Simulation summary

formula	space group	system	functional	result
intermetallic MgAu2Al	P63/mmc	(10-10) facet, 3.8 Å film	DFT-PBE	N(E) within ~0.2 eV of E_F 0.390 states/eV per atom
Na2Mn2AsSb	P4mm	neutral missing Mn atom, 24-atom cell	DFT-PBEsol	mean outward displacement of first-shell atoms from the defect site -0.035 Å; displacement d_max of the most displaced host atom 0.165 Å